Simulation summary

Within GGA-PBEsol, a sheet of Sb4S3Se3 (+2% biaxial strain in its plane) (remark: doubtful) is found to have a VBM depth below vacuum of 5.58 eV. Within GGA-PBEsol, a free-standing 2D crystal of SnInSbTe4 (remark: doubtful) is found to have a VBM depth below vacuum of 5.12 eV. Within r²SCAN, a free-standing 2D crystal of CdGe5O6 (remark: doubtful) is found to have a VBM depth below vacuum of 4.98 eV. A free-standing 2D crystal of CdSnSeTe (-1% biaxial strain in its plane) was studied in GGA-PBEsol (remark: doubtful), where its VBM depth below vacuum equals 4.57 eV.